{"formula": "TcAl2", "sg": "I4/mmm", "xc": "r2SCAN", "transport spin polarisation Pt (negative for minority spin) [%]": -5, "lowest intraband plasma frequency over all polarization directions [eV]": 3.55, "largest principal plasma frequency [eV]": 3.84, "ρλ [10⁻¹⁶ Ω m²]": 13.8, "(ρλ)_min (best transport axis) [10⁻¹⁶ Ω m²]": 12.3, "resistivity × electron MFP, worst axis [10⁻¹⁶ Ω m²]": 14.6}